CuAlAsCl (R3m), +1.2% biaxial strain in the (0001) plane by DFT (PBEsol) -> directionally averaged hole effective mass (harmonic mean) 0.345 m0, E<sub>strain</sub> 2.114 meV per atom, mean in-plane stress σ<sub>∥</sub> (positive = tensile) 1.413 GPa
CSiO<sub>4</sub> (No. 164) by BLYP -> directionally averaged hole effective mass (harmonic mean) 1.291 m0
zinc metasilicate (No. 155), +4.5% [11-20] uniaxial strain by DFT-LDA -> directionally averaged hole effective mass (harmonic mean) 1.218 m0
CdSn<sub>2</sub>ZnO<sub>4</sub> (No. 107), keeping the MgSn<sub>2</sub>ZnO<sub>4</sub> lattice by PBE+D3(BJ) (remark: doubtful) -> directionally averaged hole effective mass (harmonic mean) 2.013 m0
In<sub>2</sub>AlAs<sub>3</sub> (No. 6) by DFT (PBEsol) (remark: doubtful: the gap is so narrow that the bands may be inverted) -> directionally averaged hole effective mass (harmonic mean) 0.053 m0
cesium bismuth bromide perovskite by r2SCAN meta-GGA -> directionally averaged hole effective mass (harmonic mean) 1.256 m0
TiGe<sub>3</sub>O<sub>8</sub> (No. 12) by r2SCAN meta-GGA -> directionally averaged hole effective mass (harmonic mean) 1.445 m0
Sc<sub>2</sub>In<sub>3</sub>GaN<sub>6</sub> (No. 8) by DFT (PBEsol) (remark: doubtful) -> directionally averaged hole effective mass (harmonic mean) 0.659 m0